[r2SCAN with HSE06 band edges] CaF2 (Fm-3m), Nb on Ca's site: zero phonon line (electron capture at charge +2) = 5.02 eV, relaxation energy (electron capture at charge +2) = 2.47 eV, mean phonon energy (electron capture at charge +2) = 42 meV, lower bound on the Huang Rhys factor (electron capture at charge +2) = 58.3, classical barrier to nonradiative capture (electron capture at charge +2) = 0.65 eV, emission width at 300 K (electron capture at charge +2) = 0.93 eV
[HSE] Ge4SeS3 (P-1), interstitial Ni, an ordered alloy (remark: a lower state may be missing; this method missed its lab check on levels): zero phonon line (hole capture at charge 0) = 0.92 eV, relaxation energy (hole capture at charge 0) = 0.54 eV, mean phonon energy (hole capture at charge 0) = 16 meV, lower bound on the Huang Rhys factor (hole capture at charge 0) = 33.8, classical barrier to nonradiative capture (hole capture at charge 0) = 0.07 eV
[r2SCAN with HSE06 band edges] Zn₄SeS₃ (P4̄3m, no. 215), interstitial tantalum, chemically ordered alloy (remark: a lower state may be missing): zero phonon line (hole capture at charge +1) = 2.06 eV, relaxation energy (hole capture at charge +1) = 0.83 eV, mean phonon energy (hole capture at charge +1) = 20 meV, lower bound on the Huang Rhys factor (hole capture at charge +1) = 40.8, classical barrier to nonradiative capture (hole capture at charge +1) = 0.46 eV, emission width at 300 K (hole capture at charge +1) = 0.50 eV
[DD-RSH-CAM] MgZnSe₂ (P4̄m2, no. 115), iron incorporated on the zinc sublattice, chemically ordered alloy (remark: this method missed its lab check on levels): zero phonon line (electron capture at charge +1) = 2.84 eV, relaxation energy (electron capture at charge +1) = 0.37 eV, mean phonon energy (electron capture at charge +1) = 31 meV, lower bound on the Huang Rhys factor (electron capture at charge +1) = 12.2, classical barrier to nonradiative capture (electron capture at charge +1) = 4.06 eV, emission peak if radiative (electron capture at charge +1) = 2.46 eV
[HSE] Al4Sb3As (P-43m), Nb on Al's site, an ordered alloy: zero phonon line (electron capture at charge +1) = 1.25 eV, relaxation energy (electron capture at charge +1) = 0.10 eV, emission peak if radiative (electron capture at charge +1) = 1.15 eV, emission width at 300 K (electron capture at charge +1) = 0.17 eV
[r2SCAN with HSE06 band edges] HfZrO4 (P21), interstitial Ag, an ordered alloy (remark: a lower state may be missing; the carriers may be the host's own; the guest may have taken a host atom's site): zero phonon line (hole capture at charge -1) = 3.89 eV, relaxation energy (hole capture at charge -1) = 1.28 eV, emission width at 300 K (hole capture at charge -1) = 0.67 eV
[HSE] cubic Sc₂O₃, iron incorporated on the scandium sublattice, site 8a, first coordination shell 6 × O, average site–O distance 2.12 Å (remark: this method missed its lab check on levels): zero phonon line (hole capture at charge -1) = 3.44 eV, relaxation energy (hole capture at charge -1) = 1.14 eV, mean phonon energy (hole capture at charge -1) = 67 meV, lower bound on the Huang Rhys factor (hole capture at charge -1) = 16.9, classical barrier to nonradiative capture (hole capture at charge -1) = 1.17 eV, emission peak if radiative (hole capture at charge -1) = 2.31 eV
[DD-RSH-CAM] Ga₇AlAs₈ (F4̄3m, no. 216), zirconium incorporated on the gallium sublattice, ordered alloy, 24g Wyckoff site, 4-fold As coordination, average bond length 2.46 Å (remark: this method missed its lab check on levels): zero phonon line (hole capture at charge 0) = 1.14 eV, relaxation energy (hole capture at charge 0) = 0.09 eV, emission peak if radiative (hole capture at charge 0) = 1.05 eV, emission width at 300 K (hole capture at charge 0) = 0.16 eV
[r2SCAN with HSE06 band edges] InAl₃P₄ (P4̄3m, no. 215), hydrogen incorporated on the phosphorus sublattice, chemically ordered alloy: zero phonon line (hole capture at charge +1) = 1.22 eV, relaxation energy (hole capture at charge +1) = 0.90 eV
[r2SCAN with HSE06 band edges] InAl₃As₄ (P4̄3m, no. 215), iodine incorporated on the arsenic sublattice, chemically ordered alloy (remark: a charge may not be stable): zero phonon line (hole capture at charge +1) = 1.66 eV, relaxation energy (hole capture at charge +1) = 0.51 eV, mean phonon energy (hole capture at charge +1) = 22 meV, lower bound on the Huang Rhys factor (hole capture at charge +1) = 22.9, classical barrier to nonradiative capture (hole capture at charge +1) = 0.64 eV, emission width at 300 K (hole capture at charge +1) = 0.39 eV
[r2SCAN+rVV10 with HSE06 band edges] Ge₄Se₃S (P1̄, no. 2), ruthenium incorporated on the germanium sublattice, ordered alloy, 2i site coordinated by 1 S and 2 Se, mean distance 2.53 Å (remark: a charge may not be stable): zero phonon line (hole capture at charge -1) = 0.96 eV, relaxation energy (hole capture at charge -1) = 0.36 eV, mean phonon energy (hole capture at charge -1) = 17 meV, lower bound on the Huang Rhys factor (hole capture at charge -1) = 21.8, classical barrier to nonradiative capture (hole capture at charge -1) = 0.25 eV, emission width at 300 K (hole capture at charge -1) = 0.33 eV
[HSE] GaAl₃P₄ (P4̄3m, no. 215), nickel incorporated on the aluminum sublattice, chemically ordered alloy (remark: this method missed its lab check on levels): zero phonon line (electron capture at charge 0) = 1.71 eV, relaxation energy (electron capture at charge 0) = 0.21 eV, mean phonon energy (electron capture at charge 0) = 39 meV, lower bound on the Huang Rhys factor (electron capture at charge 0) = 5.4, classical barrier to nonradiative capture (electron capture at charge 0) = 2.63 eV, emission peak if radiative (electron capture at charge 0) = 1.49 eV
[r2SCAN with HSE06 band edges + a polaron self-interaction correction] YAG (Y3Al5O12) (Ia-3d), Be on Al's site, on the 24d site with 4 O neighbours at a mean 1.77 Å (remark: this method missed its lab check on levels): zero phonon line (electron capture at charge 0) = 4.60 eV, relaxation energy (electron capture at charge 0) = 1.36 eV, mean phonon energy (electron capture at charge 0) = 67 meV, lower bound on the Huang Rhys factor (electron capture at charge 0) = 20.4, classical barrier to nonradiative capture (electron capture at charge 0) = 1.93 eV, emission width at 300 K (electron capture at charge 0) = 0.76 eV
[HSE] cubic ZnS, interstitial tungsten (remark: a lower state may be missing; this method missed its lab check on levels): zero phonon line (hole capture at charge +1) = 1.89 eV, relaxation energy (hole capture at charge +1) = 0.34 eV, mean phonon energy (hole capture at charge +1) = 30 meV, lower bound on the Huang Rhys factor (hole capture at charge +1) = 11.3, classical barrier to nonradiative capture (hole capture at charge +1) = 1.78 eV, emission peak if radiative (hole capture at charge +1) = 1.55 eV
[r2SCAN with HSE06 band edges] InAlP₂ (P4̄m2, no. 115), sodium incorporated on the indium sublattice: zero phonon line (electron capture at charge -1) = 1.29 eV, relaxation energy (electron capture at charge -1) = 0.19 eV, mean phonon energy (electron capture at charge -1) = 35 meV, lower bound on the Huang Rhys factor (electron capture at charge -1) = 5.5, classical barrier to nonradiative capture (electron capture at charge -1) = 1.55 eV, emission width at 300 K (electron capture at charge -1) = 0.25 eV
[HSE] Al₇BN₈ (Cm, no. 8), palladium incorporated on the boron sublattice, chemically ordered alloy: zero phonon line (hole capture at charge -2) = 2.76 eV, relaxation energy (hole capture at charge -2) = 0.66 eV, mean phonon energy (hole capture at charge -2) = 71 meV, lower bound on the Huang Rhys factor (hole capture at charge -2) = 9.3, classical barrier to nonradiative capture (hole capture at charge -2) = 1.67 eV, emission peak if radiative (hole capture at charge -2) = 2.10 eV